Computed values

Within DFT-LDA, Nb<sub>6</sub>BiSb (space group Pm-3, no. 200) is found to have a mean atomic volume of 17.8 Å^3/atom.
Sr2MgSb2 (space group Cmc21) was studied in HSE, where its a-axis length equals 4.769 Å, its b-axis length equals 17.85 Å, its c equals 8.032 Å, its volumetric mass density equals 4.303 g cm⁻³, its avg. NN distance r<sub>NN</sub> equals 3.050 Å and its shortest Sb–neighbor distance in the first coordination shell equals 2.837 Å.
Ag<sub>2</sub>AlGaO<sub>4</sub> (space group P-3m1, no. 164) (1 + 1 superlattice) was studied in r²SCAN, where its formation energy equals -1.83 eV per atom.
WAl2 (space group Cmcm) was studied in r²SCAN, where its lowest optical-branch frequency at the BZ center (negative for an imaginary mode) equals 129.2 1/cm.
Within rigid-ion Morse (force field), Sr<sub>2</sub>ZnO<sub>3</sub> (space group Immm, no. 71) is found to have a lowest optical-branch frequency at the BZ center (negative for an imaginary mode) of -193.0 1/cm.
Within GGA-PBEsol, Zr<sub>5</sub>Mo (space group C2/m, no. 12) is found to have a bulk modulus B<sub>0</sub> of 104 GPa.
NaLi<sub>2</sub>AcP<sub>2</sub> (space group P-3m1, no. 164) (-4.5% biaxial strain in the (0001) plane) was studied in GGA-PBEsol (remark: without LO-TO splitting), where its highest optical phonon frequency at Γ equals 439 1/cm.
Ca<sub>3</sub>BSbO<sub>3</sub> (space group P6<sub>3</sub>/mmc, no. 194) was studied in GGA-PBEsol, where its direction-averaged hole mass m<sub>h</sub> (harmonic mean) equals 0.595 m_0, its VRH shear modulus G equals 43.56 GPa, its Hill-averaged Young's modulus equals 106.9 GPa, its elastic constant C<sub>11</sub> equals 147.4 GPa and its elastic constant C<sub>12</sub> equals 43.42 GPa.